Computed values

r2SCAN meta-GGA gives Hg$_\text{Ga}$ in Ga$_{2}$Rh$_{3}$La [P6/mmm, no. 191] (16.7% Hg-doped) a lattice constant a of 5.662 Å, a lattice constant c of 3.873 Å, a mean distance from the doped site to its 6 nearest neighbours of 2.687 Å and a change in volume per atom of 2.508 %.
DFT (PBEsol) gives Se substituting for B (5-fold site) in MgB4 [Pnma] (1 in 32) a lattice constant a of 5.558 Å, a lattice constant b of 4.433 Å, a lattice constant c of 7.532 Å, a mean distance from the doped site to its 5 nearest neighbours of 2.289 Å and a change in volume per atom of 5.028 %.
HSE06 hybrid DFT predicts that Bi$_{2}$ZnO$_{6}$ [P$\bar{3}$1m, no. 162] has a lattice constant a of 5.424 Å, a lattice constant c of 4.521 Å, a density of 8.352 g/cm³, a mean distance to the nearest neighbour of 2.106 Å and a shortest distance between two atoms of 2.095 Å.
r2SCAN meta-GGA gives Sc$_\text{Al}$ in zinc aluminate spinel (1 out of 16) a lattice constant a of 8.119 Å, a mean distance from the doped site to its 6 nearest neighbours of 2.071 Å and a change in volume per atom of 1.503 %.